With DFT-LDA, we obtain for CdCu₂GeS₃Se (010) (space group Cm) (11.7 Å thick) an electron affinity of 4.83 eV.
Calculations on the (001) facet of strontium molybdate(VI) (SrMoO₄) (space group P2₁/c) (3.5 Å thick) with DFT (PBEsol) yield an electron affinity of 2.82 eV.
With DFT (PBEsol), we obtain for CuScSe₂ (001) (space group C2/m) (11.7 Å thick) an electron affinity of 3.92 eV.
With r2SCAN meta-GGA, we obtain for BaSn₂Te₃ (110) (space group Pmc2₁) (4.1 Å thick) an electron affinity of 3.33 eV.
With DFT (PBEsol), we obtain for Ca₂N₃P (001) (space group Cmce) (16.8 Å thick) an electron affinity of 1.56 eV.
Calculations on the (100) facet of zinc telluride (ZnTe) (space group P4₂/mnm) (18.5 Å thick) with vdW-DF2 yield an electron affinity of 4.27 eV. As measured, ZnTe (zincblende, F-43m) has an electron affinity of 3.53 eV (300 K).
With DFT-LDA, we obtain for Br₆CdInTl (112̄0) (space group P312) (7.0 Å thick) an electron affinity of 4.41 eV.
Calculations on the (100) surface of Na4InBr5 (space group I4/m) (4.8 Å film) with r2SCAN meta-GGA yield an electron affinity of 2.42 eV.
Calculations on Sb₃Sc₂Y (100) (space group I4/mmm) (4.2 Å thick) with r2SCAN+SOC yield an electron affinity of 3.90 eV.
With HISS+SOC, we obtain for a two-dimensional structure of ordered HfS₁.₅Te₀.₅ (space group C2/m) (2 layers thick) (remark: doubtful: this k-mesh is coarse for a metal) an electron affinity of 4.82 eV.
Calculations on PtSSi (100) (space group Pca2₁) (11.5 Å thick) with WC (remark: doubtful: the k-points may have missed a band edge, or a crossing of bands) yield an electron affinity of 4.82 eV.
With DFT-LDA, we obtain for ordered Mg₀.₄Zn₀.₆Te (100) (space group I4̄m2) (8.8 Å thick) an electron affinity of 3.63 eV.
Calculations on the (100) surface of ScAgSe2 (space group P212121) (7.9 Å film) with DFT (PBEsol) yield an electron affinity of 4.13 eV.
With v2-sregTM, we obtain for ordered In₀.₆Ga₀.₄P (100) (space group I4̄m2) (4.0 Å thick) an electron affinity of 3.86 eV.
Calculations on ordered Sn₀.₂₅Ge₀.₇₅Se₀.₇₅Te₀.₂₅ (010) (space group Cm) (6.1 Å thick) with r2SCAN meta-GGA yield an electron affinity of 4.21 eV.
Calculations on the (112̄0) facet of copper aluminum selenide (CuAlSe₂) (space group R3m) (9.9 Å thick) with r2SCAN+rVV10 yield an electron affinity of 4.44 eV.
Calculations on F₂O₃Sr₂Ti (100) (space group P4/nmm) (3.8 Å thick) with HSE06 hybrid DFT yield an electron affinity of 1.50 eV.
Calculations on the (110) facet of magnesium carbodiimide (MgCN₂) (space group I4̄2d) (15.8 Å thick) with r2SCAN meta-GGA (remark: doubtful: the cells may differ in a second way, such as a distortion that only some of them made, so their differences needn't come from the stated change) yield an electron affinity of 1.97 eV.
With DFT (PBEsol), we obtain for the (100) surface of MgSO4 (space group I41/amd) (9.9 Å film) an electron affinity of 2.47 eV.
With r2SCAN meta-GGA, we obtain for ordered MgSn₀.₅Si₀.₅P₂ (100) (space group I4̄) (5.8 Å thick) an electron affinity of 4.01 eV.
With HSE06 hybrid DFT, we obtain for Mg₂NiO₃ (112̄0) (space group P3̄m1) (7.5 Å thick) an electron affinity of 2.51 eV.
With HISS, we obtain for HfMoO₄ (110) (space group I4₁/amd) (3.5 Å thick) an electron affinity of 2.09 eV.
Calculations on a neutral vacancy on the hafnium sublattice (VHf) in a sheet of ordered Hf₀.₅Zr₀.₅S₂ (supercell of 24 atoms) with r2SCAN+D3(BJ)-ATM yield an electron affinity of 5.12 eV.
Calculations on Ge₃NiPt₂Ti₃ (112̄0) (space group P3m1) (8.2 Å thick) with DFT (PBEsol) yield an electron affinity of 4.16 eV.
Calculations on a (100) surface slab of ClHgTl (slab thickness of about 9 Å, indexed in the ordered cell, Cl atoms nearest the surface replaced with F) with r2SCAN meta-GGA yield an electron affinity of 3.14 eV.
Calculations on N₂NaTa (110) (space group I4̄2d) (11.3 Å thick) with DFT-LDA yield an electron affinity of 3.26 eV.
Calculations on Pb₄SeSnTe₄ (112̄0) (space group R3̄m) (4.5 Å thick) with r2SCAN+rVV10 yield an electron affinity of 3.46 eV.
With BLYP, we obtain for the (110) surface of SrPbSe2 (space group P4/mmm) (12.3 Å film) an electron affinity of 2.37 eV.
Calculations on CrLa₂O₆ (001) (space group C2/c) (12.0 Å thick) with r2SCAN meta-GGA yield an electron affinity of 3.20 eV.
With r2SCAN+D3(BJ)-ATM, we obtain for the (11-20) surface of CsCdTlCl6 (space group P312) (13.6 Å film) an electron affinity of 5.15 eV.
Calculations on the (100) facet of lead metastannate (PbSnO₃) (space group C2/m) (6.3 Å thick) with HSE06 hybrid DFT yield an electron affinity of 3.66 eV.
With EV93, we obtain for Hg₂MgSe₃ (100) (space group Imm2) (6.5 Å thick) an electron affinity of 3.73 eV.